Computed values

harmonic transition-state theory on optB88-vdW//rev-vdW-DF2 run on dissociation step *Ti(NH)I4 → *TiI4 + *NH on the (100) facet of TiN terminated by both N and Ti (remark: the same calculation in rev-vdW-DF2 missed its lab check on barriers; an adsorbed state has a lower form, perhaps behind a barrier; the saddle has no imaginary mode on a rigid slab; a lower minimum than the products' lies just after the saddle) finished: log10 of the site-normalized backward rate constant in s⁻¹ at unit coverages, 300 °C = 11.4
harmonic transition-state theory on RPBE//rev-vdW-DF2 run on dissociation of adsorbed SiHCl3 into adsorbed SiCl3 and H on Co/Si-terminated CoSi(100) with 7.7 preadsorbed O atoms per nm², 1.17 nm² cell (remark: the surface itself rearranges; the layer rearranges into a lower form than its reference; an adsorbed state may be short-lived; the layer has a lower arrangement that the search missed; counts from the reactant's rearranged layer; the barrier may be too low, as DFT didn't follow the whole path) finished: log10 of the site-normalized backward rate constant in s⁻¹ at unit coverages, 300 °C = -2.8
harmonic transition-state theory on rev-vdW-DF2 run on elementary step AlI2* + * → AlI* + I* on Mo(321) (remark: this method missed its lab check on barriers; no saddle, as the path falls straight to the products) finished: log10 of the site-normalized backward rate constant in s⁻¹ at unit coverages, 300 °C = -2.4
harmonic transition-state theory on r2SCAN+rVV10//rev-vdW-DF2 run on the reaction BC* → B* + C* on Si-terminated IrSi(011) (axes b < a < c) (remark: the same calculation in rev-vdW-DF2 missed its lab check on barriers) finished: log10 of the site-normalized backward rate constant in s⁻¹ at unit coverages, 300 °C = 7.5
harmonic transition-state theory on RPBE//rev-vdW-DF2 run on MoBr4 + SiCl3 → MoBr3 + SiBrCl3 reaction with all species adsorbed on Si-terminated Mo3Si(110) (remark: an adsorbed state has a lower form, perhaps behind a barrier; a lower minimum than the products' lies just after the saddle) finished: log10 of the site-normalized backward rate constant in s⁻¹ at unit coverages, 300 °C = 8.2
harmonic transition-state theory on rev-vdW-DF2 run on the reaction NH3* + F* → NH2* + HF* on Al-terminated γ-TiAl(110) (remark: this method missed its lab check on barriers) finished: log10 of the site-normalized backward rate constant in s⁻¹ at unit coverages, 300 °C = 8.0
harmonic transition-state theory on RPBE//rev-vdW-DF2 run on surface reaction Al(CH3CH(CH2)CH3)3Cl(ads) + RuCl3(ads) → Al(CH3CH(CH2)CH3)2Cl(ads) + Ru(CH3CH(CH2)CH3)Cl3(ads) on RuAl(100) with Al termination (remark: the barrier may be far too high, as the path may not begin at the reactant's lowest pose; only an estimate, as no saddle converged) finished: log10 of the site-normalized backward rate constant in s⁻¹ at unit coverages, 300 °C = -1.9
harmonic transition-state theory on optB88-vdW//rev-vdW-DF2 run on Mo(NH)* → MoN* + H* on the Mo/N-terminated β-Mo2N(001) surface (remark: the same calculation in rev-vdW-DF2 missed its lab check on barriers) finished: log10 of the site-normalized backward rate constant in s⁻¹ at unit coverages, 300 °C = 3.3
harmonic transition-state theory on optB88-vdW//rev-vdW-DF2 run on Langmuir–Hinshelwood reaction of TaBr5* with H* yielding TaBr4* and HBr* on N-terminated epsilon-TaN(10-11) (remark: the same calculation in rev-vdW-DF2 missed its lab check on barriers; only an estimate, as no saddle converged; a reactant or product has no intact minimum) finished: log10 of the site-normalized backward rate constant in s⁻¹ at unit coverages, 300 °C = -1.0
harmonic transition-state theory on r2SCAN+rVV10//rev-vdW-DF2 run on AlI3* + CoCl2* → AlClI3* + CoCl* on CoAl(110) (Al/Co termination) (remark: the same calculation in rev-vdW-DF2 missed its lab check on barriers; the energy of spin polarization is rev-vdW-DF2's; the program warned about an electronic state; close to its periodic image, so may depend on the cell's size; may be too high, as its change with spin is borrowed; only an estimate, as no saddle converged; the slab's lower magnetic state isn't used) finished: log10 of the site-normalized backward rate constant in s⁻¹ at unit coverages, 300 °C = 12.3
harmonic transition-state theory on r2SCAN+rVV10//rev-vdW-DF2 run on cleavage of hydrogen from surface-bound CHOH, with HCO and H both staying adsorbed, on Al3Ta(110) terminated by aluminum (remark: the same calculation in rev-vdW-DF2 missed its lab check on barriers; a lower minimum than the products' lies just after the saddle) finished: log10 of the site-normalized backward rate constant in s⁻¹ at unit coverages, 300 °C = 3.4
harmonic transition-state theory on r2SCAN+rVV10//rev-vdW-DF2 run on the reaction Al(CH3)3F* → Al(CH3)3* + F* on W(110) (remark: the same calculation in rev-vdW-DF2 missed its lab check on barriers; only an estimate, as no saddle converged) finished: log10 of the site-normalized backward rate constant in s⁻¹ at unit coverages, 300 °C = 10.7
harmonic transition-state theory on RPBE//rev-vdW-DF2 run on Al(CH3)2 + TiCl4 → Al(CH3)2Cl + TiCl3 reaction with all species adsorbed on Al-terminated Al3Ti(110) (remark: an adsorbate has partly split; further bonds break past the saddle) finished: log10 of the site-normalized backward rate constant in s⁻¹ at unit coverages, 300 °C = 10.0
harmonic transition-state theory on rev-vdW-DF2 run on reaction HI* + O* → OH* + I* on Al-terminated θ-CuAl2(001) (remark: this method missed its lab check on barriers; a lower minimum than the products' lies just after the saddle) finished: log10 of the site-normalized backward rate constant in s⁻¹ at unit coverages, 300 °C = 5.8
harmonic transition-state theory on rev-vdW-DF2 run on reaction of adsorbed IrCl3 with adsorbed Si(CH3)3 to form adsorbed IrCl2 and SiCl(CH3)3 on Ir(111) (remark: this method missed its lab check on barriers; a bond is so stretched that an adsorbate may be little more than its pieces) finished: log10 of the site-normalized backward rate constant in s⁻¹ at unit coverages, 300 °C = 2.3
harmonic transition-state theory on RPBE//rev-vdW-DF2 run on reaction Ti(CH3C(CH3)O)* → Ti* + CH3C(CH3)O* on Si-terminated C49-TiSi2(021) (axes a < c < b) (remark: the surface itself rearranges; the saddle has no imaginary mode on a rigid slab) finished: log10 of the site-normalized backward rate constant in s⁻¹ at unit coverages, 300 °C = 9.6